Relaxed structures from a DFT study of Ge on La's site next to N on O's site in La2O3 (P-3m1)

They can include metastable forms and reference structures, such as a clean host or a free molecule. Learned potentials proposed many of the starting structures, and made any amorphous part.

A periodic cell (GeLa47NO71, charge +2), relaxed in r2SCAN:
120
Lattice="0 13.632 0 11.8057 -6.816 0 0 -6.816 -12.2535" pbc="T T T"
O 10.021 -8.111 -11.581
O 7.964 -4.615 -11.452
O 11.701 -4.625 -11.466
O 1.772 -1.233 -11.504
O 5.946 -7.957 -11.395
O 0.002 -4.408 -11.447
O 9.841 -1.161 -11.372
O 7.87 2.344 -11.445
O 3.928 -4.517 -11.341
O 5.906 -1.131 -11.335
O 3.944 2.279 -11.308
O 1.943 5.672 -11.313
La 1.955 -5.661 -10.699
La 5.907 -5.663 -10.715
La 7.869 -2.323 -10.74
La 11.794 -2.343 -10.741
La 3.869 -2.237 -10.739
La 1.935 1.109 -10.718
La 9.84 1.137 -10.731
La 5.929 1.153 -10.703
La 3.961 4.566 -10.704
La 7.858 -9.088 -10.629
La 9.844 -5.75 -10.641
La 0.032 -2.314 -10.376
O 8.028 -6.913 -9.269
O 3.785 -0.051 -9.251
O 6.01 3.477 -9.252
O 9.79 -10.183 -9.193
O 4.013 -6.788 -9.219
O 11.708 -6.84 -9.222
O 9.826 -3.535 -9.206
O 1.957 -3.371 -9.229
O 5.99 -3.444 -9.2
O 7.918 0.068 -9.237
O 11.749 0.112 -9.215
O 1.873 3.33 -9.21
La 3.997 -4.553 -7.699
La 5.901 -1.147 -7.723
La 9.833 -1.079 -7.678
La 3.867 2.267 -7.711
La 7.861 2.282 -7.669
La 1.954 5.682 -7.708
La 5.9 5.689 -7.672
La 9.815 -7.948 -7.585
La 7.919 -4.472 -7.623
La 11.783 -4.496 -7.63
La 1.992 -1.128 -7.627
La 11.792 2.227 -7.624
O 3.935 -2.284 -7.052
O 11.782 -2.222 -7.065
O 5.851 1.144 -7.124
O 3.942 4.538 -7.1
O 2.003 7.963 -7.085
O 5.995 -5.673 -7.015
O 0.001 -2.277 -7.042
O 7.878 -2.219 -7.016
O 1.922 1.133 -6.998
O 9.817 1.149 -6.977
O 7.851 4.565 -6.97
O 9.835 -5.691 -6.931
O 5.863 -1.144 -5.315
O 3.858 2.308 -5.271
O 1.997 5.664 -5.299
O 4.031 -4.526 -5.248
O 11.792 -4.48 -5.158
O 1.964 -1.14 -5.201
O 9.833 -1.095 -5.197
O 7.861 2.295 -5.245
O 11.785 2.278 -5.236
O 5.881 5.704 -5.212
O 9.845 -7.975 -5.129
O 7.934 -4.451 -5.112
La 5.968 -5.65 -4.564
La 0.026 -2.311 -4.554
La 3.948 -2.273 -4.58
La 1.946 1.149 -4.56
La 5.859 1.146 -4.622
La 3.928 4.549 -4.606
La 2.013 7.967 -4.613
La 9.863 -5.707 -4.539
La 11.804 -2.166 -4.49
La 7.833 -2.13 -4.519
La 9.8 1.144 -4.509
La 7.825 4.528 -4.546
O 7.539 0.112 -3.233
O 3.945 0.009 -3.054
O 5.894 3.398 -3.069
O 0.412 7.008 -3.124
O 1.963 10.194 -3.06
O 5.933 -3.333 -2.991
O 0.008 0.059 -3.014
O 9.83 3.274 -2.989
O 1.954 3.458 -2.952
O 3.871 6.799 -2.993
O 7.853 6.874 -3.035
O 9.932 -3.332 -2.902
N 10.732 -2.307 -2.128
La 2.006 5.755 -1.657
La 7.863 -4.536 -1.559
La 5.859 -1.066 -1.592
La 0.017 2.213 -1.573
La 7.836 2.202 -1.613
La 9.834 5.639 -1.552
La 0.021 8.985 -1.625
La 1.957 -1.15 -1.537
La 3.915 2.309 -1.548
La 5.902 5.688 -1.545
La 3.939 9.111 -1.529
O 9.751 0.571 -1.208
Ge 9.647 -1.21 -1.093
O 8.06 -2.023 -1.04
O 9.828 -5.699 -0.914
O 3.923 -2.254 -0.869
O 1.97 1.121 -0.866
O 5.868 1.175 -0.861
O 7.856 4.504 -0.925
O 3.934 4.588 -0.887
O 5.921 7.973 -0.888
O 0.004 11.311 -0.926
O 2.01 7.974 -0.83

A periodic cell (GeLa47NO71), relaxed in r2SCAN:
120
Lattice="0 13.632 0 11.8057 -6.816 0 0 -6.816 -12.2535" pbc="T T T"
Ge 1.967 -5.747 -11.507
O 5.929 -7.961 -11.414
O 7.839 -4.564 -11.35
O 1.967 -1.093 -11.422
O 9.811 -1.145 -11.414
O 7.9 2.252 -11.35
O 9.866 -7.964 -11.347
O 0.462 -4.769 -11.292
O 3.471 -4.768 -11.292
O 11.799 -4.5 -11.35
O 5.873 -1.148 -11.347
O 3.941 2.316 -11.35
N 1.967 6.109 -11.268
La 7.882 -9.097 -10.715
La 5.821 -5.714 -10.679
La 9.836 -5.675 -10.705
La 0.082 -2.304 -10.682
La 3.852 -2.304 -10.682
La 7.857 -2.281 -10.715
La 5.903 1.141 -10.704
La 9.919 1.102 -10.679
La 1.967 1.168 -10.708
La 0.02 4.652 -10.711
La 3.914 4.652 -10.711
O 9.985 -10.308 -9.293
O 5.754 -3.492 -9.293
O 1.967 3.502 -9.257
O 7.844 -6.816 -9.202
O 9.804 -3.407 -9.182
O 0.016 -0.02 -9.214
O 3.917 -0.02 -9.214
O 7.896 0 -9.202
O 5.936 3.409 -9.182
O 4.276 -6.912 -9.07
O 1.967 -3.037 -9.113
O 11.464 -0.096 -9.07
La 1.967 5.729 -7.806
La 9.867 -7.948 -7.698
La 3.937 -4.562 -7.738
La 7.872 -4.56 -7.691
La 11.794 -4.501 -7.712
La 1.967 -1.127 -7.677
La 5.873 -1.132 -7.698
La 9.812 -1.124 -7.679
La 3.946 2.315 -7.712
La 7.867 2.256 -7.691
La 11.802 2.254 -7.738
La 5.928 5.692 -7.679
O 1.967 7.971 -7.1
O 11.777 -9.101 -6.996
O 9.847 -5.682 -7.048
O 5.921 -5.638 -6.969
O 3.962 -2.285 -6.996
O 7.796 -2.306 -7.04
O 5.892 1.134 -7.048
O 1.967 1.212 -7.047
O 9.818 1.178 -6.969
O 7.944 4.51 -7.04
O 0.027 4.553 -7.038
O 3.907 4.553 -7.038
O 1.967 5.731 -5.303
O 9.832 -7.944 -5.246
O 3.926 -4.56 -5.234
O 7.887 -4.542 -5.219
O 11.797 -4.522 -5.237
O 1.967 -1.116 -5.198
O 5.907 -1.128 -5.246
O 9.812 -1.132 -5.201
O 3.943 2.294 -5.237
O 7.853 2.274 -5.219
O 5.928 5.684 -5.201
O 0.008 9.072 -5.234
La 11.793 -9.099 -4.595
La 5.906 -5.663 -4.571
La 9.841 -5.688 -4.598
La 3.947 -2.283 -4.595
La 7.85 -2.279 -4.579
La 5.899 1.128 -4.598
La 1.967 1.163 -4.632
La 9.834 1.153 -4.571
La 7.889 4.537 -4.579
La 0.024 4.588 -4.629
La 3.91 4.588 -4.629
La 1.967 7.963 -4.598
O 11.763 -6.791 -3.087
O 5.897 -3.389 -3.07
O 3.977 0.025 -3.087
O 9.843 3.427 -3.07
O 1.967 3.474 -3.122
O 1.967 10.239 -3.057
O 9.862 -3.427 -3.028
O 7.813 0.017 -3.016
O 5.878 3.389 -3.028
O 0.024 6.782 -3.039
O 3.91 6.782 -3.039
O 7.926 6.833 -3.016
La 11.764 -4.507 -1.712
La 1.967 -1.162 -1.656
La 3.976 2.309 -1.712
La 5.907 -1.12 -1.567
La 1.967 5.693 -1.569
La 9.833 5.696 -1.567
La 7.895 -4.558 -1.533
La 9.855 -1.145 -1.539
La 7.845 2.258 -1.533
La 11.804 2.289 -1.539
La 5.884 5.671 -1.539
La 3.936 9.105 -1.539
O 1.967 1.179 -1.108
O 9.919 -5.631 -0.851
O 7.883 -2.28 -0.902
O 3.895 -2.246 -0.903
O 9.836 1.136 -0.896
O 5.821 1.185 -0.851
O 0.001 4.477 -0.861
O 3.933 4.477 -0.861
O 7.856 4.536 -0.902
O 1.967 7.981 -0.898
O 5.904 7.952 -0.895
O 0.039 11.386 -0.903
